When a (110)-oriented CHf2N surface (P4/nmm) (11.4 Å film) is calculated with mBEEF, the electronic DOS in a window of about ±0.2 eV centered on the Fermi energy is 0.184 states/eV per atom.